Within r2SCAN-D4//ωB97X-D3(BJ), gas-phase Si₂H₆ activation by Rh(CH₂CHCH₂)(CO) through oxidative addition to yield Rh(CH₂CHCH₂)(SiH₃)₂(CO) (remark: the same calculation in ωB97M-V missed its lab check on activation energies) is found to have an activation enthalpy at 298 K relative to the separated reactants on the singlet surface of -141.8 kJ mol⁻¹.

the gas-phase reaction Mo(OiPr)6 → MoH(OiPr)5 + Me2CO was studied in ωB97M(2)//PBE0-D3(BJ) (remark: not checked against measurements), where its single-step barrier height in enthalpy at 298 K equals 177.7 kJ mol⁻¹.

Within rev-vdW-DF2//PBE0-D3(BJ), the gas-phase reaction Rh(cod)Cp → Rh(cyclo[CH2CH2CHCHCH2CHCHCH]) + CpH (cod: 1,5-cyclooctadiene) (remark: the same calculation in ωB97M-V missed its lab check on main-group barriers; the saddle lies below the separated products) is found to have an activation enthalpy of an individual reaction step at 298 K of 289.0 kJ mol⁻¹.

Within ωB97M-V//ωB97X-D3(BJ), the insertion channel of the gas-phase SiH₂ + RhCl(PF₃)₂ reaction leading to Rh(SiH₂Cl)(PF₃)₂ (remark: this method missed its lab check on activation energies) is found to have an activation enthalpy at 298 K relative to the separated reactants on the singlet surface of -200.2 kJ mol⁻¹.

the gas-phase reaction WBr4 + SiH4 → WHBr3 + SiH3Br was studied in ωB97M-V//PBE0-D3(BJ) (remark: not checked against measurements; oxidative addition wasn't searched), where its single-step enthalpy of the transition state relative to separated reactants at 298 K equals 77.7 kJ mol⁻¹, its one-step Gibbs free energy barrier at 298 K and 1 bar relative to the separated reactants equals 118 kJ mol⁻¹, its one-step Gibbs free energy barrier at 500 K and 1 bar relative to the separated reactants equals 145 kJ mol⁻¹ and its one-step Gibbs free energy barrier at 700 K and 1 bar relative to the separated reactants equals 171 kJ mol⁻¹.

the gas-phase reaction Hf(CH3O)3Cp + HOSiH2OSiH2OH → Hf(OSiH2OSiH2OH)(CH3O)3 + CpH (second reactant: a molecular model of a pair of neighbouring silanols; surface modeled: silica) was studied in ωB97M-V//ωB97X-D3(BJ) (remark: not checked against measurements; a proton relay through the neighboring OH wasn't searched, and can be far lower; another of the model's groups binds in the highest saddle, which may lie too low), where its activation enthalpy at 298 K relative to the separated reactants on the singlet surface equals -10.1 kJ mol⁻¹.

the gas-phase reaction Rh(MeCp)(C2H4)2 + NH3 → Rh(NH2)(C2H4)2 + MeCpH was studied in PBE0-D3(BJ) (remark: not checked against measurements; the saddle lies below the separated products; the barrier from the reactants' complex may be much higher), where its single-step enthalpy of the transition state relative to separated reactants at 298 K equals 154.3 kJ mol⁻¹ and its ΔS^‡ of the elementary step at 298 K and 1 bar, vs. separated reactants equals -162 J/(mol K).

Within r2SCAN-D4//PBE0-D3(BJ), the gas-phase reaction SnMe3(OEt) → SnMe3(OH) + C2H4 (remark: not checked against measurements) is found to have a single-step barrier height in enthalpy at 298 K of 240.6 kJ mol⁻¹.

the gas-phase reaction BCl2(NEtMe) → BHCl2 + MeN=CHMe was studied in PBE0-D3(BJ) (remark: not checked against measurements), where its single-step barrier height in enthalpy at 298 K equals 235.9 kJ mol⁻¹ and its ΔS^‡ for one step at 298 K, 1 bar equals -6 J/(mol K).

Within PW6B95-D3(BJ)//ωB97X-D3(BJ), gas-phase H₂O activation by NiCl₂ through oxidative addition to yield NiH(OH)Cl₂ (remark: the same calculation in ωB97M-V missed its lab check on activation energies) is found to have an activation enthalpy at 298 K relative to the separated reactants on the triplet surface of 296.1 kJ mol⁻¹.

the gas-phase reaction Rh(C5Me5)(cod) + NH3 → Rh(NH2)(cod) + C5Me5H (cod: 1,5-cyclooctadiene) was studied in ωB97M(2)//PBE0-D3(BJ) (remark: not checked against measurements; the saddle lies below the separated products; the barrier from the reactants' complex may be much higher), where its single-step enthalpy of the transition state relative to separated reactants at 298 K equals 199.3 kJ mol⁻¹.

the gas-phase reaction WF6 + SiH4 → WHF5 + SiH3F was studied in CCSD(T)//PBE0-D3(BJ) (remark: not checked against measurements), where its single-step enthalpy of the transition state relative to separated reactants at 298 K equals 117.9 kJ mol⁻¹.

Within PW6B95-D3(BJ)//ωB97X-D3(BJ), the gas-phase reaction SiCl3(CH2CH2CH3) + cyclo[OSiH2OSiH2] → SiCl2(CH2CH2CH3)(OSiH2OSiH2Cl) (second reactant: a molecular model of a siloxane ring of two Si; surface modeled: silica) (remark: not checked against measurements) is found to have an activation enthalpy at 298 K relative to the separated reactants on the singlet surface of 26.7 kJ mol⁻¹.

the gas-phase oxidative addition Ru(tmm)(CO)2 + N2H4 → Ru(NH2)2(tmm)(CO)2 (tmm: trimethylenemethane) was studied in PW6B95-D3(BJ)//ωB97X-D3(BJ) (remark: the same calculation in ωB97M-V missed its lab check on activation energies; spin-contaminated), where its activation enthalpy at 298 K relative to the separated reactants on the singlet surface equals 173.6 kJ mol⁻¹.

the gas-phase reaction PH2(NHMe) → PH + MeNH2 was studied in CCSD(T)//PBE0-D3(BJ) (remark: not checked against measurements; the products need a change of spin), where its single-step barrier height in enthalpy at 298 K equals 230.5 kJ mol⁻¹.

the gas-phase reaction Rh(OAc)3 + H2 → RhH(OAc)2 + AcOH was studied in r2SCAN-D4//PBE0-D3(BJ) (remark: not checked against measurements; oxidative addition wasn't searched), where its single-step enthalpy of the transition state relative to separated reactants at 298 K equals 69.4 kJ mol⁻¹.

the gas-phase reaction In(OtBu)3 + H2S → In(OtBu)2(SH) + tBuOH was studied in ωB97M(2)//PBE0-D3(BJ) (remark: not checked against measurements; the reactants first form a complex; the barrier from the reactants' complex may be much higher), where its single-step enthalpy of the transition state relative to separated reactants at 298 K equals -41.6 kJ mol⁻¹.

the protolytic elimination of HF from WF₆ + N₂H₄ to form W(NH₂NH)F₅ in the gas phase was studied in PBE0-D3(BJ)//ωB97X-D3(BJ) (remark: the same calculation in ωB97M-V missed its lab check on activation energies), where its activation enthalpy at 298 K relative to the separated reactants on the singlet surface equals 65.0 kJ mol⁻¹.

Within PW6B95-D3(BJ)//ωB97X-D3(BJ), the gas-phase oxygen transfer Ir(acac)(CO) + N2O → IrO(acac)(CO) + N2 (acac: acetylacetonate) (remark: the same calculation in ωB97M-V missed its lab check on activation energies; strong spin-orbit coupling is left out) is found to have an activation enthalpy at 298 K relative to the separated reactants on the singlet surface of 19.3 kJ mol⁻¹.

Within r2SCAN-D4//ωB97X-D3(BJ), the gas-phase silylation AlCl3 + Si2H6 → Al(SiH3)Cl2 + SiH3Cl (remark: not checked against measurements; part of the path wasn't followed, so the barrier may be higher) is found to have an activation enthalpy at 298 K relative to the separated reactants on the singlet surface of 111.8 kJ mol⁻¹.

Within ωB97M-V//PBE0-D3(BJ), the gas-phase reaction HfMe4 + H2S → HfMe3(SH) + CH4 (remark: not checked against measurements; the barrier from the reactants' complex may be much higher) is found to have a single-step enthalpy of the transition state relative to separated reactants at 298 K of 26.6 kJ mol⁻¹, a one-step Gibbs free energy barrier at 298 K and 1 bar relative to the separated reactants of 69 kJ mol⁻¹, a one-step Gibbs free energy barrier at 500 K and 1 bar relative to the separated reactants of 97 kJ mol⁻¹ and a one-step Gibbs free energy barrier at 700 K and 1 bar relative to the separated reactants of 124 kJ mol⁻¹.

Within ωB97M-V//PBE0-D3(BJ), the gas-phase reaction cod → cyclo[CH2CHCHCH2CHCHCHCH] + H2 (cod: 1,5-cyclooctadiene) (remark: this method missed its lab check on main-group barriers) is found to have an activation enthalpy of an individual reaction step at 298 K of 284.0 kJ mol⁻¹.

Within PBE0-D3(BJ), the gas-phase reaction MoO2Cl2 + HF → MoO2FCl + HCl (remark: not checked against measurements; the barrier from the reactants' complex may be much higher) is found to have a single-step enthalpy of the transition state relative to separated reactants at 298 K of 39.6 kJ mol⁻¹ and a ΔS^‡ of the elementary step at 298 K and 1 bar, vs. separated reactants of -143 J/(mol K).

Within r2SCAN-D4//PBE0-D3(BJ), the gas-phase reaction VO(OiPr)3 + HF → VOF(OiPr)2 + iPrOH (remark: not checked against measurements; the barrier from the reactants' complex may be much higher) is found to have a single-step enthalpy of the transition state relative to separated reactants at 298 K of 3.6 kJ mol⁻¹.